Q: What does mBJ give for Ca substituting for Ta in M-YTaO4 [C2/c] (1 in 4)?
A: The net spin moment of the cell is 1 μB and the largest spin moment on one atom is 0.740 μB.

Task: estimate the BEEF-vdW result for the (010) surface of K2Cd3SnP4 [Cm] (8.6 Å film) (remark: doubtful: it includes the strain energy of another functional's geometry).
Answer: surface energy 0.47 J/m²

Q: What does DFT-HSE06 give for V2CdCl6 [C2/m] (remark: not the ground state; doubtful: it includes the strain energy of another functional's geometry)?
A: The formation energy is -1.66 eV per atom.

Q: What does DFT-HSE06 give for RuIr6Ni [P4/mmm, #123]?
A: The density of states within about 0.4 eV of the Fermi level is 0.748 states/eV per atom.

Q: What does r²SCAN+SOC give for a (100)-oriented surface of LaRhPdGa2 [P4/nmm, #129] (thickness t = 8.7 Å)?
A: The density of states within about 0.2 eV of the Fermi level is 0.706 states/eV per atom.

Task: estimate the PET-OMat-S (machine-learned potential) result for SrCaPtLi [Cm, #8].
Answer: transverse speed of sound in a polycrystal 1.679 km/s and elastic Debye temperature 178.1 K

Task: estimate the DFT-r2SCAN result for tin on the gallium site (site 6 of 6) in Ga6AlP4As3 [Imm2, #44] (1 out of 12).
Answer: lattice constant a 3.959 Å, lattice constant b 3.939 Å, mean distance from the doped site to its 4 nearest neighbours 2.564 Å and change in volume per atom 2.074 %

Q: What does PET-OMat-S (machine-learned potential) give for neutral interstitial boron in RuCoNiAl [I-4m2, #119] (32-atom host supercell, chemical potentials taken from the elemental phases)?
A: The formation energy is -0.04 eV.

Q: What does DFT-r2SCAN give for a (100)-oriented surface of ordered InAs0.8Sb0.2 [Imm2, #44] (thickness t = 4.4 Å)?
A: The electron affinity is 3.53 eV.

Task: estimate the DFT-PBEsol result for Rh6CoPt2 [C2/m] (remark: without LO-TO splitting).
Answer: highest zone-center phonon frequency 240 cm⁻¹

Q: What does r²SCAN+rVV10 give for a neutral Si-on-Co antisite (next to 2 Hf and 6 Si) in Hf3Co2Ni2Si5 [Pmm2] (24-atom cell, from the pure elements) (remark: doubtful: it includes the strain energy of another functional's geometry)?
A: The formation energy is 0.43 eV.

Task: estimate the EAM (force field) result for NiAu4Ag [P4/mmm, #123].
Answer: elastic constant C44 50.76 GPa, Poisson's ratio (Hill average) 0.393, longitudinal speed of sound in a polycrystal 3.387 km/s, transverse speed of sound in a polycrystal 1.421 km/s and elastic Debye temperature 190.0 K

Q: What does DFT-r2SCAN give for platinum on the indium site in AgInSe2 [R-3m, #166] (1 out of 7)?
A: The lattice constant a is 3.935 Å, the lattice constant c is 19.84 Å, the mean distance from the doped site to its 6 nearest neighbours is 2.552 Å and the change in volume per atom is -1.724 %.

Q: What does DFT-HSE06 give for LuIn17As18 [R3m, #160]?
A: The calculated widest gap near the Fermi level is 0.619 eV and the calculated gap between filled and empty levels is 0.619 eV.

Task: estimate the DFT-PBEsol result for SnGe5SSe5 [Pm, #6] (remark: doubtful: it relaxed to a cell whose proportions differ from the given one's by over 8%).
Answer: volume 22.2 Å³ per atom

Q: What does DFT-r2SCAN give for In substituting for Cd (next to 4 Te) in Mg2Cd2SeTe3 [R3m] (1 in 8)?
A: The substitution energy is 1.04 eV.